DFT results

We ran HSE06 ΔSCF on r2SCAN+rVV10 geometries on a Cl atom (in Cl4Hf; bonded to Hf; Cl-Hf 2.34 Å; one of 2 alike) of reacted HfCl4 (turned into Cl4H2HfS (with H2S from the slab, on S and Zn)) on zinc-blende ZnS(110) with one H2S per top-layer Zn, one third dissociated to SH + H (coverage 0.82 per nm²) (remark: its lab check passed, but had no case like this; the surface is metastable, as it has a lower form; other products may be lower) and found that its Cl 2p3/2 core ionization energy (relative to the vacuum level of the surface with no adsorbate, calibrated using one experimental peak) is 203.61 eV.